Pd8Te, (110)-oriented film, ≈12 Å thick, Pd → Cu substitution at the outermost Pd sites by r2SCAN → electronic density of states near the Fermi level (within about 0.2 eV) 0.471 states/eV per atom
WCoPt2 (I4/mmm), (100) surface, 3.8 Å film by HSE03 → electronic density of states near the Fermi level (within about 0.2 eV) 0.461 states/eV per atom, spin polarisation near the Fermi level -6.50 %, maximum local spin moment 2.082 μ_B
monoclinic Pd6Cu2Ge(100) slab (C2/m), thickness t = 8.0 Å by PBEsol (remark: doubtful) → electronic density of states near the Fermi level (within about 0.2 eV) 0.682 states/eV per atom
hexagonal plutonium trichloride (PuCl3) (P6_3/m), (0001) surface plane, thickness t = 6.2 Å by PBEsol (remark: doubtful) → electronic density of states near the Fermi level (within about 0.2 eV) 2.331 states/eV per atom, spin polarisation near the Fermi level 100 %
monoclinic Ge6SiC (Cm) by PBEsol → electronic density of states near the Fermi level (within about 0.2 eV) 0.106 states/eV per atom
WRu2Si, (110)-oriented film, about 8 Å thick, orientation given in the ordered crystal's axes, with cobalt in place of the outermost ruthenium by r2SCAN → electronic density of states near the Fermi level (within about 0.2 eV) 0.650 states/eV per atom
cubic IrCo2Ga(110) slab (F-43m), thickness t = 4.1 Å by HSE06 → electronic density of states near the Fermi level (within about 0.2 eV) 0.362 states/eV per atom, maximum local spin moment 2.414 μ_B
tetragonal FeCoGa(100) slab (I4mm), thickness t = 4.3 Å by HSE12s → electronic density of states near the Fermi level (within about 0.2 eV) 0.165 states/eV per atom, spin polarisation near the Fermi level -21.51 %, maximum local spin moment 3.325 μ_B
rhenium ditelluride (ReTe2), (001)-oriented film, ca. 13 Å thick by r²SCAN+rVV10 → electronic density of states near the Fermi level (within about 0.2 eV) 0.511 states/eV per atom
Sr4Ca3Au2 (C2/m) by HSE06 → electronic density of states near the Fermi level (within about 0.2 eV) 0.760 states/eV per atom
orthorhombic NbCoGe(001) slab (Pnma), thickness t = 10.6 Å by PBEsol → electronic density of states near the Fermi level (within about 0.2 eV) 0.981 states/eV per atom
cubic cesium hexabromotungstate(IV) (Cs2WBr6) (Fm-3m), (110) surface plane, thickness t = 11.2 Å by PBEsol → electronic density of states near the Fermi level (within about 0.2 eV) 1.353 states/eV per atom